Task: estimate the RPBE//r²SCAN+rVV10 result for the reaction La* + 3 Cl* + 3 HCOOH(g) → La vacancy + La(HCOO)3(g) + 3 HCl(g) at a top La atom (originally bonded to 8 Cl) on LaCl3 surface with (10-10) orientation (in-plane supercell area: 1.96 nm2) (remark: r2SCAN+rVV10 missed its lab check on which materials etch).
Answer: total reaction energy per atom removed 2.18 eV

Q: What does rev-vdW-DF2//r²SCAN+rVV10 give for the reaction Zr* + 4 F* + 4 H2O(g) → Zr vacancy + Zr(OH)4(g) + 4 HF(g) at a top Zr atom (originally bonded to 6 F) on β-ZrF4(100) (1.54 nm² cell) (remark: r2SCAN+rVV10 missed its lab check on which materials etch)?
A: The total reaction energy per atom removed is 4.87 eV.